Crystal & Space group & experimental value & Functional & Result \\
\hline
TbAs & Fm-3m, cubic & - & r2SCAN+rVV10 & mass per unit volume 7.91 g cm⁻³; energy relative to the most stable decomposition products -293 meV/atom; D(EF) 0.09 per eV per atom \\
matlockite-type GdOCl & - & - & PBE & mass per unit volume 6.49 g cm⁻³; energy relative to the most stable decomposition products 15 meV/atom; energy of cohesion 5.81 eV per atom \\
La₂BaH₇ & I4/mmm, tetragonal & - & r2SCAN & mass per unit volume 4.71 g cm⁻³; energy relative to the most stable decomposition products 22 meV/atom; energy of cohesion 3.30 eV per atom; D(EF) 0.16 per eV per atom \\
MnNaF₄ & P2₁/c, monoclinic & - & r2SCAN+U+rVV10 & mass per unit volume 3.38 g cm⁻³; energy relative to the most stable decomposition products -25 meV/atom \\
In₂Mn₃TeO₁₂ & C2, monoclinic & - & r2SCAN & mass per unit volume 6.07 g cm⁻³; energy relative to the most stable decomposition products 6 meV/atom; energy of cohesion 4.61 eV per atom \\
PtO2 & P21/c & PtO2 (P-3m1): density = 10.2 g/cm³ & r2SCAN+rVV10 & mass per unit volume 12.51 g cm⁻³; energy relative to the most stable decomposition products 72 meV/atom; energy of cohesion 4.54 eV per atom \\
Mn₃Na₄Si₂O₉ & P-62m, hexagonal & - & r2SCAN+U & mass per unit volume 2.87 g cm⁻³; energy relative to the most stable decomposition products 106 meV/atom \\
cinnabar HgTe & P3₁21, trigonal & HgTe (F-43m): density = 8.17 g/cm³, cohesive energy = 295 kJ/mol (heats of formation) & r2SCAN+rVV10 & mass per unit volume 8.84 g cm⁻³; energy relative to the most stable decomposition products 9 meV/atom; energy of cohesion 1.78 eV per atom \\
MgH₆F₈ & P-3, trigonal & - & r2SCAN+rVV10 & mass per unit volume 2.10 g cm⁻³; energy relative to the most stable decomposition products 12 meV/atom; energy of cohesion 3.63 eV per atom \\
PtRuZr₂Sb₂ & Pmc2₁, orthorhombic & - & r2SCAN & mass per unit volume 10.31 g cm⁻³; energy relative to the most stable decomposition products 271 meV/atom; energy of cohesion 5.50 eV per atom; D(EF) 0.13 per eV per atom \\
Tl2BrCl & Fm-3m & - & r2SCAN+rVV10 & mass per unit volume 7.49 g cm⁻³; energy relative to the most stable decomposition products 6 meV/atom; energy of cohesion 2.95 eV per atom \\
U2Cr2C3 & C2/m & - & r2SCAN & mass per unit volume 12.10 g cm⁻³; energy relative to the most stable decomposition products -57 meV/atom; energy of cohesion 6.07 eV per atom; D(EF) 0.70 per eV per atom \\
cubic HfTl₂Cl₆ & Fm-3m, cubic & density = 5.25 g/cm³ & PBE & mass per unit volume 4.89 g cm⁻³; energy relative to the most stable decomposition products -60 meV/atom; energy of cohesion 3.68 eV per atom \\
Ni2Pd2Be & I4/mmm & - & r2SCAN & mass per unit volume 9.61 g cm⁻³; energy relative to the most stable decomposition products 72 meV/atom; energy of cohesion 4.49 eV per atom; D(EF) 0.55 per eV per atom \\
IrGeBi₃Br₂ & Cm, monoclinic & - & PBE & mass per unit volume 7.26 g cm⁻³; energy relative to the most stable decomposition products 81 meV/atom; energy of cohesion 3.36 eV per atom \\
CoLiAsO₄ & Cmcm, orthorhombic & - & r2SCAN+U & mass per unit volume 4.57 g cm⁻³; energy relative to the most stable decomposition products 0 meV/atom \\
CuFeS2 & R3m & CuFeS2 (I-42d): density = 4.2 g/cm³ & r2SCAN & mass per unit volume 4.21 g cm⁻³; energy relative to the most stable decomposition products 66 meV/atom; energy of cohesion 4.09 eV per atom \\
UCr₂O₆ & P-31m, trigonal & UCr2O6 (phase not stated): density = 7.31 g/cm³ (calculated from X-ray cell, powder X-ray diffraction) & r2SCAN+U & mass per unit volume 7.25 g cm⁻³; energy relative to the most stable decomposition products -25 meV/atom \\
Cs2GeI4 & Fmm2 & - & r2SCAN+rVV10 & mass per unit volume 4.34 g cm⁻³; energy relative to the most stable decomposition products 14 meV/atom; energy of cohesion 2.80 eV per atom \\
BeNi & P2₁3, cubic & BeNi (Pm-3m): density = 6.252 g/cm³ (X-ray density) & r2SCAN & mass per unit volume 6.24 g cm⁻³; energy relative to the most stable decomposition products 170 meV/atom; energy of cohesion 4.52 eV per atom; D(EF) 0.31 per eV per atom \\
K2TaO3(OH) & Cm & - & r2SCAN & mass per unit volume 5.04 g cm⁻³; energy relative to the most stable decomposition products 8 meV/atom; energy of cohesion 5.28 eV per atom \\
KAgO & P42/mmc & KAgO (tetragonal, I-4): density = 4.04 g/cm³ (X-ray density) & r2SCAN & mass per unit volume 4.44 g cm⁻³; energy relative to the most stable decomposition products 77 meV/atom; energy of cohesion 3.00 eV per atom \\
Li5BiS4 & R-3m & - & r2SCAN & mass per unit volume 3.35 g cm⁻³; energy relative to the most stable decomposition products 18 meV/atom; energy of cohesion 3.43 eV per atom \\
Pd₆Se & P4/mmm, tetragonal & - & PBE & mass per unit volume 10.44 g cm⁻³; energy relative to the most stable decomposition products 18 meV/atom; energy of cohesion 3.65 eV per atom; D(EF) 0.65 per eV per atom \\